MgPbZr2S6 (Pmm2), +1% equibiaxial strain in (100), other strain components zero / DFT-PBEsol / E_strain 1.476 meV/atom / average in-plane stress (σxx + σyy)/2 (tensile > 0) 0.854 GPa
ordered InAl0.5Ga0.5O3 (R-3), pressure: 15 GPa / GLLB-SC / conduction-band effective mass 0.31 m_0